* Hf3TiCN3 in No. 99, Nb substituting for Hf (next to 4 C and 2 N), 16.7% Nb substitution: PBE density of electronic states g(E) within roughly 0.4 eV on either side of the Fermi level 0.343 states/eV per atom
* TiMo6 in No. 2, neutral C interstitial, 28-site supercell: PBEsol density of electronic states g(E) within roughly 0.4 eV on either side of the Fermi level 0.616 states/eV per atom
* Fe in I4/mmm, Ni substituting for Fe, under +3% of biaxial strain in the (001) plane, 12.5% Ni: AM05 density of electronic states g(E) within roughly 0.4 eV on either side of the Fermi level 0.906 states/eV per atom, spin polarisation in the vicinity of the Fermi level -32.67 %, net spin magnetization integrated over the cell 18.88 μB, largest single-site spin moment (m_max) 2.656 μB
* Zr4CN3 in Pm-3m, neutral C-on-N antisite, 32-atom cell: PBEsol density of electronic states g(E) within roughly 0.4 eV on either side of the Fermi level 0.300 states/eV per atom